{"formula": "SiO2/GaN system (polar GaN orientations)", "case": "N atom (bonded to 1 Si at 1.68 Å and 3 Ga at 2.05 to 2.07 Å; bonded to the added Si; 1.4 Å into the GaN from the interface at the Ga face (0001) of GaN) at a Ga dangling bond (backed by three N) with Si in place of the Ga (charge +2; 1.3 Å into the GaN from the interface at the Ga face (0001) of GaN) in a stack", "xc": "PBEsol ΔSCF on HSE06 geometries", "remark": "atoms' shifts narrowly missed their lab check; one small model of the interface", "N 1s core-level shift (CLS) referenced to the same atom in the defect-free cell [eV]": 1.70, "N 1s ΔBE, initial-state part (with defect minus without, same atom) [eV]": 1.65, "core-hole screening contribution to the N 1s shift with respect to the same atom in the absence of the defect [eV]": 0.05}
{"formula": "non-crystalline HfO2 carrying 6.7 OH per nm² of surface", "case": "N atom (bonded to 2 C and Al; accepting an H bond from O) of intact adsorbed Al(NMe2)3, surface coverage 0.84 nm⁻²", "xc": "r2SCAN ΔSCF on r2SCAN+rVV10 geometries", "remark": "not checked against measurements; one small patch, and a learned potential made the glass; at best metastable, as a reacted form is lower", "N 1s core-level shift (CLS) with respect to nitrogen bonded to 2 C and one Al in the free tris(dimethylamido)aluminium molecule [eV]": -0.58, "initial-state part of the N 1s shift (relative to N bonded to 2 C and Al in gaseous Al(NMe2)3) [eV]": 0.41, "final-state (screening) part of the N 1s shift (relative to N bonded to 2 C and Al in gaseous Al(NMe2)3) [eV]": -0.99}
{"formula": "F–Si(100)(2×1) with one Si–F bond per dimer atom", "case": "N atom (in C8H24N4Zr; bonded to 2 C and Zr, and to Si of the surface; one of 2 alike) of reacted Zr(NMe2)4 (split into C4H12F2N2Zr (with F2 from the slab, with no bond to the surface) and 2 × C2H6N (on Si)), surface coverage 0.85 nm⁻²", "xc": "r2SCAN ΔSCF on r2SCAN+rVV10 geometries", "remark": "not checked against measurements; other products may be lower", "ΔBE(N 1s) relative to N bound to 2 C and Zr in Zr(NMe2)4(g) [eV]": 1.60, "initial-state term of the N 1s BE shift against N bonded to 2 C and Zr in tetrakis(dimethylamido)zirconium(IV) vapour [eV]": 3.04, "screening part of the nitrogen 1s chemical shift, ref. N bound to 2 C and Zr in gaseous TDMAZ [eV]": -1.44}
{"formula": "pristine Rh(111)", "case": "N atom (in NH2; bonded to 2 H, and to 2 Rh of the surface) of the adsorbed product of the step NH3 → NH2* + H* (NH3 dissociates at a bond to H), surface coverage 1.01 nm⁻²", "xc": "r2SCAN ΔSCF on r2SCAN+rVV10 geometries", "remark": "not checked against measurements; the product may have lower forms", "N 1s BE shift from N with 3 bonded H neighbors in NH3 vapor (WF of the adsorbate-free surface added) [eV]": -2.33, "initial-state N 1s binding energy shift (vs. N bound to 3 H in gaseous NH3, work function of the adsorbate-free surface added) [eV]": 2.50, "final-state (FS) term of the N 1s CLS (ref. N bound to 3 H in NH3 gas, adsorbate-free surface WF added) [eV]": -4.83}
{"formula": "SiO2(101) (α-cristobalite, single SiOH: 4.9 nm⁻²)", "case": "N atom (in CuH3N2; bonded to 2 H and N; donating an H bond to O) of the adsorbed product of the step O-Cu(hfac)* + N2H4 → O-Cu(NHNH2)* + Hhfac (earlier: Cu(hfac)2 binds at O-H and loses hfac as Hhfac), surface coverage 0.61 nm⁻²", "xc": "r2SCAN ΔSCF on r2SCAN+rVV10 geometries", "remark": "not checked against measurements; the product may have lower forms", "N 1s binding energy minus that of N bonded to 2 H and N in gaseous N2H4 [eV]": 0.34, "N 1s chemical shift in the initial-state approximation, referenced to nitrogen bonded to 2 H and one N in the free N2H4 molecule [eV]": 2.20, "ΔBE_final-state(N 1s) vs. N bonded to 2 H and N in N2H4(g) [eV]": -1.86}
{"formula": "pristine W(110)", "case": "N atom (bonded to 2 C and Zr, and to W of the surface; one of 3 alike) of intact adsorbed Zr(NMe2)4, surface coverage 0.88 nm⁻²", "xc": "PBEsol ΔSCF on r2SCAN+rVV10 geometries", "remark": "not checked against measurements; at best metastable, as a reacted form is lower", "N 1s XPS chemical shift vs. N bonded to 2 C and Zr in gas-phase Zr[N(CH3)2]4 (adsorbate-free surface work function added) [eV]": 0.71}
{"formula": "0.25 ML O(fcc)/Ir(111)-(2×2)", "case": "N atom (bonded to H and 2 C, and to Ir of the surface; donating an H bond to O) of intact adsorbed HNEt2, surface coverage 0.98 nm⁻²", "xc": "RPBE ΔSCF on r2SCAN+rVV10 geometries", "remark": "not checked against measurements", "core-level N 1s binding-energy shift (relative to N bonded to H and 2 C in gaseous HNEt2, after adding the adsorbate-free surface's work function) [eV]": 0.46}
{"formula": "Si3N4 on Si(111)", "case": "N atom (bonded to 2 H at 1.03 to 1.04 Å and 2 Si at 1.82 to 1.83 Å; bonded to the added H; 3.0 Å into the amorphous Si3N4 from the interface) at interstitial H (charge +1; 3.3 Å into the amorphous Si3N4 from the interface) in a stack", "xc": "HSE06 ΔSCF", "remark": "atoms' shifts narrowly missed their lab check; one small model of the interface", "N 1s core-level shift (CLS) referenced to the same atom in the defect-free cell [eV]": 3.16}
{"formula": "bare m-ZrO2(-111) surface", "case": "N atom (in C2H6N; bonded to 2 C, and to Zr of the surface; N-C 1.44 to 1.45 Å, N-surface Zr 2.09 Å) of the adsorbed product of the step Hf(NMe2)3* → Hf(NMe2)2* + NMe2* (earlier: Hf(NMe2)4 dissociates at its bond to NMe2), surface coverage 0.75 nm⁻²", "xc": "HSE06 ΔSCF on r2SCAN+rVV10 geometries", "remark": "not checked against measurements; the product may have lower forms", "N 1s binding energy minus that of N bonded to 2 C and one Hf in Hf(NMe2)4 gas [eV]": -0.93}
{"formula": "non-crystalline Al2O3 carrying 7.2 OH per nm² of surface", "case": "N atom (bonded to 2 C and Ta; one of 3 alike) of intact adsorbed Ta(NtBu)(NEt2)3, surface coverage 0.45 nm⁻²", "xc": "HSE06 ΔSCF on r2SCAN+rVV10 geometries", "remark": "not checked against measurements; one small patch, and a learned potential made the glass; the surface is metastable, as it has a lower form; at best metastable, as a reacted form is lower", "N 1s core-level shift relative to N bonded to 2 C and Ta in gas-phase Ta(NtBu)(NEt2)3 [eV]": -0.65}
{"formula": "Si4O5N2/Si(001)", "case": "N atom (bonded to 3 Si at 1.72 to 1.77 Å; 3.3 Å from the defect's centre; 4.0 Å into the amorphous Si4O5N2 from the interface) at an N dangling bond (backed by two Si) with S in place of the N (charge 0; 4.0 Å into the amorphous Si4O5N2 from the interface) in a stack", "xc": "r2SCAN ΔSCF on HSE06 geometries", "remark": "atoms' shifts narrowly missed their lab check; one small model of the interface", "N 1s BE shift (reference: mean peak position inside the amorphous Si4O5N2, defect absent) [eV]": 0.01}
{"formula": "hexagonal BN", "case": "N_B-Be_B complex, at the measured lattice, charge -1, atom: N with 3 N at 1.42 to 1.50 Å, part of the defect", "xc": "HSE06 ΔSCF on r2SCAN geometries", "remark": "such values missed their lab check", "EB(N 1s) − EB(N 1s, perfect crystal) [eV]": 2.37}